First-principles data

Q: What does GFN1-xTB (tight binding) give for ordered In₀.₅Al₀.₅P (space group I4̄2d, tetragonal) (biaxially strained by +3% in the (001) plane)?
A: The volume is 24 Å³ per atom.

Task: estimate the optB88-vdW result for calcium trisulfide (CaS₃) (space group P4̄2₁m, tetragonal).
Answer: hole mass (harmonic mean over directions) 1.254 m_e